Computed values

TiB2 (P6/mmm), Ca migration by the vacancy mechanism, on Ti's site, paired with a vacancy of Ti
functional: optB86b-vdW on r2SCAN geometries
remark: not checked against measurements; may not be converged with the cell's size
solute–vacancy binding enthalpy at 0 K (positive when the pair is bound): -0.26 eV

gas-phase abstraction Ru(EtCp)(dmpd) + F → Ru(cyclo[C(CH2CH2)CHCHCHCH])(dmpd) + HF, dmpd: 2,4-dimethylpentadienyl
functional: ωB97X-D3(BJ)
molar reaction entropy Δ_rS at T = 298 K and p = 1 bar: 11.1 J/(mol K)
ΔZPVE from reactants to products: -9.8 kJ/mol

Nb, diffusion of interstitial He, path: the lowest for long-range travel
functional: RPBE
remark: an unconfirmed saddle; the same calculation in PBEsol missed its lab check
pressure derivative of the migration barrier, dE_m/dP: 0.4 Å³
rate of change of the diffusion barrier with equibiaxial tensile strain in the (110) plane, lowest value over orientations: -6 meV/%
dE_m/dε for in-plane biaxial strain, (110) plane (ε > 0 in tension, max. over orientations): 6 meV/%
smallest signed change in migration barrier per unit tensile strain over all orientations, uniaxial stress along [100]: -2 meV/%
maximum strain derivative of the migration barrier over orientations, uniaxial stress along [100] (tensile strain positive): 1 meV/%

diamond cubic Si (Fd-3m), S on Si's site next to Te on Si's site, net spin 1 μB at charge +1 and 0 μB at charge 0
functional: HSE06
remark: depends on the cell's size; from an extrapolated curve; such barriers missed their lab check, and real ones can be far lower
classical electron capture barrier at charge +1 from the configuration coordinate diagram: 0.16 eV

(0001) surface of InN, hydrogen-terminated away from the reaction site, reaction SiH3* + H* → SiH4(g) (recombinative desorption) at two neighbouring top atoms (In-SiH3 and In-H), H on three top atoms in four, 1.30 nm² cell
functional: r2SCAN+rVV10
remark: this method missed its lab check on barriers; its electronic state is in doubt
energy barrier: 1.12 eV
E_b,rev referenced to the adsorbed products: 0.46 eV

m-HfO2, O-site vacancy complexed with substitutional N on the O site, on the O site with 4 Hf neighbours at a mean 2.20 Å and the O site with 4 Hf neighbours at a mean 2.20 Å, net spin 0 μB at charge -1 and 1 μB at charge -2, in a metastable form at charge -2
functional: DD-r2SCAN
remark: the pair isn't bound at some charges; such values missed their lab check
vertical photoionization energy for electron emission from charge state -2: 1.27 eV

bilayer of α-In2Se3-type Al2Se3 (fourfold side down) in AbBcA BcCaB stacking, sites lettered from the bottom, anions in capitals
functional: rev-vdW-DF2 with spin-orbit coupling
remark: not checked against measurements; rough, as the gap is nearly or fully closed
zone-center VBM energy with the top-side vacuum level set to zero: -6.569 eV
layer 1 character of the valence-band maximum (bottom layer = 1): 0.00 %
layer 2 character of the valence-band maximum (bottom layer = 1): 100 %
energy of the conduction band bottom at M with the top-side vacuum level set to zero: -6.506 eV
projected weight of the lowest-energy conduction band state on layer 1 from the bottom: 98 %
projected weight of the lowest-energy conduction band state on layer 2 from the bottom: 2 %

RuAl(110), terrace coverage 4.0 Cl/nm², etch step *RuCl + *Cl → RuCl2(g) (the Ru is an adatom, and takes Cl from the terrace), 1.00 nm² cell
functional: r2SCAN+rVV10
remark: not checked against measurements; its electronic state is in doubt; r2SCAN+rVV10's magnetism here may be an artefact
reaction barrier: 0.74 eV